Task: estimate the transition-state theory on rev-vdW-DF2//r2SCAN+rVV10 result for the reaction imidazole → N2C3H3* + H* (by N-H scission) on bare Cu(111) surface (surface cell area 0.88 nm², p = 10 Pa) (remark: this method missed its lab check on sticking probabilities; with estimated vibrations).
Answer: log10 k_fwd (k_fwd in s⁻¹, adsorbed reactant) at 250 °C 1.3